First-principles data

MACE-MPA-0 (machine-learned potential) gives Ag2 Cu2 Ir2 Ni1 (Cm) (remark: doubtful: the cell and its end members may not have kept one structure) a mixing enthalpy with respect to Cm NiAg2Cu4 and Cm NiAg2Ir4 of 82.35 meV/atom.